At the r2SCAN+rVV10 on rev-vdW-DF2 geometries level, an ordered monolayer of the alkyne C10H18 (R-C≡CH → RCC* + ½ H2, R = octyl) on bare (0001)-oriented cobalt surface (molecules packed at 5.44 per nm², 2 to a cell) (remark: not checked against measurements; uncertain by about 0.2 μB) shows a ΔM_spin of the FM slab upon adsorption of -0.5 μB per molecule.